Simulation summary

Formula & Space group & Method & Result \\
\hline
Ni$_5$LaP$_2$ & Immm & DFT-r2SCAN & ħω_p 2.86 eV; Fermi velocity v$_F$ (rms) 2.48 ×10⁵ m/s; ρ$_0$ × λ 16.6 ×10⁻¹⁶ Ω m²; minimum plasma frequency 2.51 eV; maximum plasma energy ħω_p 3.19 eV; figure of merit ρλ along the optimal transport axis 13.8 ×10⁻¹⁶ Ω m² \\
Ni$_{15}$Hf & P4/mmm & DFT-r2SCAN & net spin magnetic moment including spin–orbit interaction 9.29 μB per formula unit \\
NbTa$_2$B$_6$ & P6/mmm & DFT-r2SCAN & heat of formation -0.71 eV/atom \\
Pt$_3$Pd$_3$Ni$_2$ & Immm & DFT-r2SCAN & mean Bader charge on nickel atoms 0.43 e; mean Bader charge on palladium atoms 0.02 e; mean Bader charge on platinum atoms -0.30 e \\
vanadium pentafluoride (VF$_5$) & P2$_1$2$_1$2$_1$ & r2SCAN+rVV10 & K/μ 1.37; longitudinal sound velocity v$_L$ 3.07 km/s; shear sound velocity 1.87 km/s; average sound velocity 2.06 km/s; Θ$_D$ 265 K; minimum lattice thermal conductivity 0.70 W/(m·K) \\
V$_3$CrNa$_4$O$_8$ & C2/m & r2SCAN+U & heat of formation -2.32 eV/atom \\
SnY$_3$S$_2$ & Immm & DFT-r2SCAN & band center ε_3p − E$_F$ of occupied S states -5.08 eV \\
SnIn$_5$Ca$_2$ & Pbam & DFT-r2SCAN & cell volume per atom 25.9 Å³ per atom \\
PtNiBiO$_6$ & P4$_2$nm & r2SCAN+U & shear modulus 65.7 GPa; Young's modulus 176 GPa; Poisson coefficient 0.34; crystallographic density D$_x$ 8.87 g/cm3; incompressibility K 176 GPa; universal elastic anisotropy index 3.9 \\
CuPdHfSi$_2$ & I-4m2 & DFT-r2SCAN & electric field gradient (EFG) V$_{zz}$ at hafnium nuclei 6.13 ×10²¹ V/m²; EFG asymmetry parameter η at the Hf site 0.00; modulus of the hafnium nuclear quadrupole coupling e²Qq/h 499 MHz; highest nuclear quadrupole resonance frequency of hafnium 107 MHz; electric field gradient (EFG) V$_{zz}$ at copper nuclei 1.64 ×10²¹ V/m²; EFG asymmetry parameter η at the Cu site 0.00 \\
NiCu$_2$AgCl$_6$ & P-1 & r2SCAN+U & magnetization 0.056 T; spin polarization at E$_F$ 100 % \\
SnAgCe & P6$_3$mc & DFT-r2SCAN & worst-axis resistivity scaling figure of merit ρ$_0$ × λ 814 ×10⁻¹⁶ Ω m² \\